Computed values

According to r2SCAN+rVV10 with HSE06 band edges, single-layer Sb2Te3 supported on Bi(0001) (remark: this method failed a lab check: a barrier's change between two contacts, against spectra) has a Schottky barrier height for electrons of -0.237 eV and a Schottky barrier height for holes of 0.971 eV. According to HSE06, substitutional As on the Si site at the PtSi(110)/Si(111) interface (1.3×10¹⁴ per cm²) (remark: a nearly equal site gives another shift; an idealized interface; the same calculation in r2SCAN failed its lab check) has an n-type Schottky barrier height of 0.11 eV and a p-type Schottky barrier height of 1.04 eV. According to r2SCAN with HSE06 band edges, TaAl3/c-BN(001) (remark: this method failed its lab check) has a Schottky barrier height for electrons of 3.17 eV and a Schottky barrier height for holes of 2.61 eV. At the r2SCAN with HSE06 band edges level, Nb3Te/α-Ga2O3(11-20) (remark: this method failed its lab check) shows a Schottky barrier height for electrons of 0.37 eV and a Schottky barrier height for holes of 4.26 eV.